Simulation summary

compound, space group, system, method, result, measured
Ag2RaS4Si, P3121, -, HSE06, calculated E_gap 2.8 eV, -
CsPd3, R-3, -, r2SCAN, net magnetization 0.0 μB/atom, -
BGeLiO5Zn, Pbam, (101) slab, r2SCAN, surface energy σ 1.1 J/m2, -
IrO4Ta, I41md, -, r2SCAN, volumetric mass density 10.66 g/cm3; signed distance to the hull of all other phases (positive above) 95 meV/atom; cohesive energy 6.47 eV/atom, -
C4Sr3Te, C2/m, -, r2SCAN, formation energy from the elements -0.6 eV/atom, -
Cu3S2, R-3m, -, r2SCAN, Young's modulus 62 GPa, -
changchengite (BiIrS), -, (210) slab, r2SCAN, surface energy σ 1.0 J/m2, -
MoBAs, Cmmm, -, r2SCAN, net magnetization 0.0 μB/atom, -
alpha-PtO2, P-3m1, -, optB86b-vdW, volumetric mass density 10.71 g/cm3; signed distance to the hull of all other phases (positive above) 45 meV/atom, density 10.2 g/cm³
TlHo3(AsO4)4, P-4m2, -, "r2SCAN+rVV10, averaged at 300 K", average hole effective mass 3.22 m0, -
La2O5, C2/m, spin-restricted, r2SCAN, volumetric mass density 5.91 g/cm3; cohesive energy 5.78 eV/atom, -
Lu3GeNb3WO16, P1, -, a fit to the RPA's screening (on r2SCAN's bands), screening parameter 1.43 Å⁻¹, -
LaNi2Zn3, Pnma, -, r2SCAN, net magnetization 0.0 μB/atom, -
BC11Fe12O36, P1, -, r2SCAN+U, volume 10 Å³ per atom, -
Ru2Ga2Al, I4/mmm, -, r2SCAN, volume 14 Å³ per atom, -
Na2NbO4Ta, Pmma, -, r2SCAN+rVV10, shear modulus G 119 GPa; Young's modulus 290 GPa, -
Cu2LiPS4, Pmn21, -, r2SCAN, calculated E_gap 1.4 eV, -
TiSn2, Fddd, -, r2SCAN+rVV10, calculated E_gap 0.0 eV, -
Sr3LuHfO5N, Cc, -, r2SCAN, volume 15 Å³ per atom, -
Na3Al2V3O12, Ia-3d, -, r2SCAN, formation energy from the elements -2.7 eV/atom, -
Br2Sr3Te2, I213, -, r2SCAN+rVV10, volumetric mass density 4.68 g/cm3; signed distance to the hull of all other phases (positive above) 90 meV/atom; cohesive energy 4.09 eV/atom, -
MoO6TeZn, P21212, -, r2SCAN+D4, volumetric mass density 5.47 g/cm3; signed distance to the hull of all other phases (positive above) 8 meV/atom, "density 5.412 g/cm³ (orthorhombic, from X-ray cell)"
AgMoO2(AsO4), Pna21, -, r2SCAN+rVV10, volumetric mass density 5.33 g/cm3; signed distance to the hull of all other phases (positive above) 9 meV/atom; cohesive energy 4.76 eV/atom, -
Ag2CdS3SeSi, Cm, -, HSE06, formation energy from the elements -0.5 eV/atom, -